crystal; symmetry; system; method; remark; result
In2Al2P3As; R3m; -; DFT (r2SCAN); -; "lowest Γ-point phonon frequency excluding acoustic modes (imaginary reported as negative) 44.53 cm⁻¹; mean electronic dielectric constant ε∞ 8.708; static refractive index n(0) averaged over directions 2.951"
Hg₄SeTe₃; Pmm2; -; DFT (r2SCAN); without LO-TO splitting; top zone-centre optical mode 153 cm⁻¹
PrRhSi; P4/nmm; -; MS-B86bl; 4f moments left out; total magnetic moment per atom 0.05 μ_B/atom
Mg2CdZnO4; Cm; +1% biaxial strain in the (001) plane, other dimensions held; r2SCAN-L; -; theoretical electronic band gap 1.59 eV
Hf₄N₂AsTe; P6̄m2; -; optB88-vdW; -; theoretical electronic band gap 0.00 eV
NdHI2; P63/mmc; -; rVV10; -; formation enthalpy -1.49 eV/atom
WMo₃N₄; P3m1; -; HISS+SOC; doubtful: the cell isn't fully relaxed; density of states within about 0.2 eV of the Fermi energy 0.438 states/eV per atom
MgZn₂Hg₃Se₄Te₂; Cm; -; DFT (r2SCAN); -; "hole effective mass (harmonic mean over directions) 0.194 m_0; largest normal-mode wavenumber at the simulation cell's Brillouin-zone center 270.3 cm⁻¹; energy relative to the composition-weighted average of MgZn₅Se₄Te₂ and MgHg₅Se₄Te₂ in their P31m forms -1.065 meV/atom"
W₂IrRh; Cmmm; -; PET-OMAD-S (machine-learned potential); without LO-TO splitting; top zone-centre optical mode 216 cm⁻¹
Ag₂CdGeCl₆; R3; -; DFT (PBEsol); -; bulk modulus B0 49 GPa
Mg₂In₃; R3̄m; -; DFT (r2SCAN); -; theoretical electronic band gap 0.00 eV
Co2PtPdSi2; P4mm; +1.5% uniaxial strain along [110]; PET-OMat-S (machine-learned potential); without LO-TO splitting; top zone-centre optical mode 420 cm⁻¹
K₂Li₄LaAcAs₄; C2/m; ε_biax = -0.5% in the (001) plane; DFT (PBEsol); doubtful; low-frequency dielectric constant 20.5
Ga₃AlN₂P₂; P3m1; -; DFT (PBEsol); -; bulk modulus B0 115 GPa
TiWNi2Zn2; P-3m1; -; AM05; -; formation enthalpy -0.16 eV/atom
CdLa₂N₂; I4/mmm; -; r2SCAN+D3(BJ); -; formation enthalpy -1.19 eV/atom